DFT results

1. Sc4GeTe2S [P2/m]: r2SCAN colour parameter L* 67, CIELAB a* 2, CIELAB b* 5, colour coordinate C* (CIELAB) 5
2. La2NiZn5 [Cmcm]: r2SCAN colour parameter L* 82, CIELAB a* 0.00, CIELAB b* 3, colour coordinate C* (CIELAB) 3
3. ScIr3B4 [P63/m]: r2SCAN colour parameter L* 77, CIELAB a* -2, CIELAB b* 3, colour coordinate C* (CIELAB) 4
4. SrMg2Pd [Cmcm]: r2SCAN colour parameter L* 85, CIELAB a* -1, CIELAB b* 13, colour coordinate C* (CIELAB) 13